Compound & Symmetry & Case & Method & Computed E$_{g}$ [eV] \\
\hline
Ba2ScO3 & Immm & - & r²SCAN+SOC & 0.00 \\
Na2HfWO6 & R-3 & - & DFT-PBEsol & 2.45 \\
Ga$_{3}$AlPSb$_{3}$ & Cm & (010) biaxial strain, ε = +1% & hybrid DFT (HSE06) & 0.66 \\
Ti$_{2}$ZnPb & P4/mmm & in the unit cell of Ti$_{2}$ZnGa & HSEsol & 0.00 \\
Ca$_{3}$Al$_{2}$S$_{6}$ & R3 & - & HSE12s & 3.31 \\
C$_{2}$Cl$_{4}$S$_{2}$ & P2$_{1}$/c & - & evGW0@PBEsol & 5.60 \\
HfSi2O6 & Cm & on the lattice of HfTi2O6 & hybrid DFT (HSE06) & 3.99 \\
CdHg3Zn4Se8 & P3m1 & - & GW (G0W0@r²SCAN) & 0.52 \\